DFT results

Task: estimate the PBEsol result for Li3LaAg4 (Im-3m).
Answer: theoretical band gap 0.00 eV